## WSn2 (Fddd)
DFT-PBEsol results
calculated band gap: 0.0 eV

## rhombohedral I$_6$SnSr$_2$ (R$\bar{3}$m), at a pressure of 3 GPa
mBJ results
calculated band gap: 2.4 eV

## monoclinic AgInMnTe$_3$ (Cm), ferromagnetic alignment
hybrid DFT (HSE06) results
calculated band gap: 1.0 eV

## rhombohedral Co$_3$IrZr$_2$ (R$\bar{3}$m)
DFT-PBEsol results
calculated band gap: 0.0 eV